Computed values

At the rev-vdW-DF2 level, CH<sub>3</sub>CH<sub>2</sub>OH coadsorbed with acac on Mo(110) (acac preadsorbed at 2.3 nm⁻²) (1.75 nm² cell, acac: acetylacetonate) (remark: the layer has a lower arrangement that the search missed) shows a shortest O-Mo distance (adsorbate O, surface Mo) of 2.29 Å, an intramolecular C–H bond length of the adsorbed species of 1.10 Å, a C–C bond length in the adsorbate of 1.51 Å, an intramolecular C–O bond length of the adsorbed species of 1.46 Å and an intramolecular O–H bond length of the adsorbed species of 1.00 Å.